First-principles data

Formula	Space group	System	Method	Remark	E_form [eV atom⁻¹]
In₄Al₂N₃As₃	P3m1	-	PET-MAD-S 1.6 (machine-learned potential)	-	-0.20
MgHg₂ZnTe₄	I-4	-	HSE06 hybrid DFT	-	-0.54
Ga₅Al₂N₇	Imm2	ordered Imm2 structure with 43% unlike-atom pairs	PET-OMAD-S (machine-learned potential)	-	-0.85
Ag2HgSiSe4	Pmn21	-	PET-OMAD-S (machine-learned potential)	-	-0.24
Mn₂TaNbO₈	P2	-	DFT (PBEsol)	-	-2.35
Fe₅Co₂Pt₂Ni	P4mm	-	BEEF-vdW	doubtful: it includes the strain energy of another functional's geometry	-0.07
Ta₄VFe₅	P4/mmm	-	optB86b-vdW	doubtful: it includes the strain energy of another functional's geometry	-0.16
FePdNi	Ama2	-	DFT (PBEsol)	-	-0.02